crystal, case, method, remark, result
a-HfO2 (F coverage: 6.7 nm⁻²), "reaction F* + Hf(NEtMe)4 → NEtMe* + HfF(NEtMe)3 (Hf(NEtMe)4 = tetrakis(ethylmethylamido)hafnium), in-plane cell area 1.19 nm², pressure of the gas 10 Pa", transition-state theory on HSE06-D3(BJ)//r2SCAN+rVV10, r2SCAN+rVV10 missed its lab check on sticking probabilities; a higher saddle may lie on the way; crowded by its periodic images; one patch of a glass that a learned potential made; the slab has a lower form, "Arrhenius activation energy referenced to the adsorbed state at 250 °C 0.77 eV; log10 of the rate constant from the adsorbed state in s⁻¹ at 250 °C 3.9; lg(k_rev/s⁻¹), T = 250 °C 7.9; lg(rf / s⁻¹) per site, reverse reaction excluded, T = 250 °C 3.6"
"SiOCH, modeled as methylated amorphous SiO2 with 2.8 Si-CH3 and 1.4 OH per nm²", "N2H4 adsorbed on a full inhibitor layer of acetic acid (bound by AcOH + OH* → C2H3O2* + H2O; 0.7 per nm²), surface cell area 1.45 nm²", HSE06-D3(BJ)//r2SCAN+rVV10, r2SCAN+rVV10 missed its lab check on layers' densities and losses; one patch of a glass that a learned potential made; the slab may have a lower form, ΔE_ads for the molecularly adsorbed state (negative = stable) -0.52 eV
pristine TiN(100), "W(CO)6 adsorbed on a full inhibitor layer of aniline (bound by aniline → C6H6N* + ½ H2; 4.5 per nm²), less one molecule per cell,, surface cell area 1.78 nm²", r2SCAN+rVV10, not checked against measurements, ΔE_ads for the molecularly adsorbed state (negative = stable) -0.64 eV
bare Ru(0001), "tricarbonyl(trimethylenemethane)ruthenium adsorbed on a full inhibitor layer of butanoic acid (bound by nPrCOOH → C4H7O2* + ½ H2; 6.3 per nm²), less one molecule per cell,, 1.57 nm² cell", r2SCAN+rVV10, not checked against measurements, ΔE_ads for the molecularly adsorbed state (negative = stable) -0.38 eV
clean tungsten (110) surface, "reaction [C4H9S]* + MoO2(acac)2 → acac* + [C4H9S]MoO2(acac) (MoO2(acac)2 = bis(acetylacetonato)dioxomolybdenum) at a full inhibitor layer of butanethiol (bound by BuSH → C4H9S* + ½ H2; 6.1 per nm²), less one molecule per cell,, in-plane cell area 1.48 nm², pressure of the gas 10 Pa", transition-state theory on rev-vdW-DF2//r2SCAN+rVV10, "not checked against measurements; from a constrained structure, not a true saddle; its electronic state is in doubt; the reference layer relaxed to a lower form; with estimated vibrations", log10 of the rate constant from the adsorbed state in s⁻¹ at 250 °C -29.3